Simulation summary

formula; symmetry; case; method; remark; result
Cr3Fe3GeAs2(10-10) surface; P-62m, #189; 10.2-Å-thick slab; DFT (PBEsol); -; net moment 1.0 μB per atom
GaAlAsSb; P3m1, #156; point defect Ge_Sb (next to 4 Ga), 1 out of 9; HSE06 hybrid DFT; -; calculated gap between filled and empty levels 0.000 eV
In3GaTe2Se2; Pm, #6; neutral point defect Cu_i, 32-atom simulation cell; vdW-DF-C09; -; calculated gap between filled and empty levels 0.000 eV
VWGe4(110) surface; P4/mmm, #123; 6.9-Å-thick slab; r2SCAN meta-GGA; -; net moment 0.4 μB per atom
Pt2Se3Te; P2/m, #10; -; HSE06 hybrid DFT; -; density of states within about 0.4 eV of the Fermi level 0.189 states/eV per atom
Y6ZnSe5(010) surface; C2/m, #12; 18.2-Å-thick slab; r2SCAN+SOC; -; density of states within about 0.2 eV of the Fermi level 0.365 states/eV per atom
Ga6P2As3Sb; Pmm2; neutral Sb-on-P antisite, 24-atom cell, from the pure elements; HSE06 hybrid DFT; doubtful: it includes the strain energy of another functional's geometry; defect formation energy 0.9 eV
Ti3NbN; R-3m; V substituting for Nb, 1 in 7; r2SCAN meta-GGA; -; "lattice constant a 5.880 Å; lattice constant c 7.200 Å; mean distance from the doped site to its 12 nearest neighbours 2.905 Å; change in volume per atom -0.700 %"